First-principles data

r²SCAN gives MoRb4F10 [Cm, monoclinic] a valence-band separation Ev1 − Ev2 of 0.10 eV.